First-principles data

Task: estimate the SG4 result for a neutral missing scandium atom in YScAgCu (space group P4mm) (32-site supercell).
Answer: electronic DOS in a window of about ±0.4 eV centered on the Fermi energy 0.823 states/eV per atom

Task: estimate the r²SCAN+D3(BJ) result for PtPdSe₄ (space group C2/m).
Answer: volume per atom 20.2 Å^3/atom

Q: What does HSE give for a neutral cobalt-on-ruthenium antisite (site 2 of 3) in Ca₂Ru₃CoGe₄ (space group P4̄m2) (relative to the pure elements, supercell of 30 atoms) (remark: doubtful: it includes the strain energy of another functional's geometry)?
A: The E_f is 0.78 eV.

Task: estimate the HSE result for a (110)-oriented HfZrAg surface (space group I4mm) (film 9.0 angstroms in thickness).
Answer: electronic DOS in a window of about ±0.2 eV centered on the Fermi energy 0.960 states/eV per atom

Q: What does HSE give for MgIrZn (space group Imma)?
A: The E_f is -0.38 eV atom⁻¹.

Q: What does HSE give for a substitutional phosphorus impurity at the oxygen site (site 1 of 4) in mullite-type Bi₂Fe₄O₉ (sublattice concentration 1/18) (remark: not the ground state; doubtful: the run may have ended in a false, metastable or unconverged electronic or spin state)?
A: The calculated widest band gap in the vicinity of the Fermi level is 1.046 eV, the calculated E_LUMO − E_HOMO is 1.046 eV and the net magnetic moment of the simulation cell (spin only) is 35 Bohr magnetons.
Experiment gives undoped Bi2Fe4O9 (Pbam) a band gap of 2.1 eV (approximate value).

Q: What does SG4 give for Ag4TeSe3S2 (space group Cm)?
A: The volume per atom is 23.2 Å^3/atom.

Task: estimate the GGA-PBEsol result for a (100)-oriented LaCuS₂ surface (space group Pnma) (film 14.3 angstroms in thickness).
Answer: γ_surf 0.52 J/m^2

Task: estimate the DFT-LDA result for the (11-20) surface of MgCdZn2Te4 (space group R3m) (11.0 Å film).
Answer: CBM depth below vacuum 3.71 eV

Task: estimate the r²SCAN result for a substitutional fluorine impurity at the oxygen site in BaTlO₆I (space group P312) (sublattice concentration 1/18).
Answer: net magnetic moment of the simulation cell (spin only) 1 Bohr magnetons and maximum spin magnetic moment on a single atom 0.227 Bohr magnetons

Task: estimate the AM05 result for Au₄Cu (space group C2/m).
Answer: electronic DOS in a window of about ±0.4 eV centered on the Fermi energy 0.295 states/eV per atom

Q: What does GGA-PBEsol give for Bi substituting for Te in BeZn3Te4 (space group I-42m) (1 in 16)?
A: The substitutional energy is 1.85 eV.

Q: What does r²SCAN give for a substitutional barium impurity at the yttrium site in orthorhombic perovskite YGaO₃ (sublattice concentration 1/8)?
A: The substitutional energy is 5.54 eV.

Q: What does BEEF-vdW give for TiVS₃ (space group P2₁/m)?
A: The electronic DOS in a window of about ±0.4 eV centered on the Fermi energy is 0.694 states/eV per atom.

Task: estimate the GGA-PBEsol result for a substitutional titanium impurity at the indium site in In₂GeSiO₇ (space group Cm) (sublattice concentration 1/6).
Answer: substitutional energy -3.06 eV

Q: What does HSE give for a (101̄0)-oriented Mg₃Ir₂PdIn₃ surface (space group P6̄2m) (film 19.9 angstroms in thickness) (remark: doubtful: it includes the strain energy of another functional's geometry)?
A: The γ_surf is 1.34 J/m^2.

Task: estimate the r²SCAN+SOC result for a (100)-oriented MgIrZn₂ surface (space group I4/mmm) (film 7.6 angstroms in thickness) (remark: doubtful).
Answer: electronic DOS in a window of about ±0.2 eV centered on the Fermi energy 0.514 states/eV per atom

Q: What does GGA-PBEsol give for a (100)-oriented Co₂NiAl surface (space group I4̄m2) (film 5.4 angstroms in thickness)?
A: The E_vac − EF is 4.79 eV.

Q: What does r²SCAN+D3(BJ) give for Ru₂Ag₃AuO₁₀ (space group Pmm2)?
A: The electronic DOS in a window of about ±0.4 eV centered on the Fermi energy is 0.264 states/eV per atom, the electron spin polarization in an energy window around EF is -15.54 %, the maximum spin magnetic moment on a single atom is 0.162 Bohr magnetons and the excess enthalpy over a mechanical mixture of I4mm RuAg₂O₅ and I4mm RuAu₂O₅ is -30.31 meV/atom.

Task: estimate the TM result for TaVRh₆ (space group P4/mmm).
Answer: electronic DOS in a window of about ±0.4 eV centered on the Fermi energy 0.629 states/eV per atom

Q: What does optB88-vdW give for a sheet of PtInF6 (space group C2/m) (1 layer)?
A: The cleaving energy is 0.48 J/m^2.

Q: What does DFT-LDA give for the (110) surface of RhCu8 (space group I4/mmm) (10.7 Å film)?
A: The electronic DOS in a window of about ±0.2 eV centered on the Fermi energy is 0.439 states/eV per atom.

Task: estimate the GGA-PBEsol result for Ba₂MgF₆ (space group I4/mmm).
Answer: E_f -3.77 eV atom⁻¹

Q: What does PBEsol+D3(BJ) give for the (11-20) surface of SrCaNI (space group R-3m) (9.6 Å film) (remark: doubtful: it includes the strain energy of another functional's geometry)?
A: The γ_surf is 1.01 J/m^2.